Calculated properties

## gas-phase reaction SiI3OH → SiI2O + HI
r2SCAN+rVV10//PBE0-D3(BJ) results
remark: the same calculation in ωB97M-V missed its lab check on main-group barriers; the saddle lies below the separated products
activation enthalpy ΔH‡ at 298 K, one step: 213.4 kJ/mol